Computed values

Within PBE, MnSiO4 [No. 65] (-0.5% biaxial strain parallel to (001)) is found to have a net magnetic moment of 0.0 μB per atom.